Computed values

When orthorhombic Ru3WO8 in Immm is calculated with DFT (r2SCAN), the largest site-resolved magnetic moment is 0.64 μB, the magnetisation μ_0M is 0.00 T and the absolute DOS spin polarization at E_F is 0.00 %.
We ran DFT (r2SCAN) on tetragonal MgMn2CSb in P4/mmm and found that its volume is 15.4 A^3/atom.
When tetragonal La8Fe4Ti4P3N12S in P4mm is calculated with DFT (r2SCAN), the largest site-resolved magnetic moment is 2.59 μB, the magnetisation μ_0M is 0.00 T, the absolute DOS spin polarization at E_F is 0.00 % and the magnetic energy difference ΔE = E_other − E_FM (lowest-energy other order) is -226.8 meV per magnetic atom.
We ran SCAN on tetragonal beryllium phosphide in P-42_1m and found that its formation energy per atom is -0.35 eV atom⁻¹.
When orthorhombic LaTh2Mn3C6 in Amm2 is calculated with DFT (r2SCAN), the magnetization M is 0.68 Bohr magnetons per atom.
When SrCaFeNbO6 in Cc is calculated with hybrid DFT (HSE06), the computed energy gap is 2.77 eV.
We ran r2SCAN+U on V2O3 in P-1 and found that its formation energy per atom is -2.49 eV atom⁻¹. Experiment gives V2O3 (rhombohedral, R-3c) a formation enthalpy of -1219.6 kJ/mol, or -2.5281 eV/atom (298 K).
When Na2Sr2Ti9V2TcO28 in R-3 is calculated with r2SCAN+U, the formation energy per atom is -2.94 eV atom⁻¹.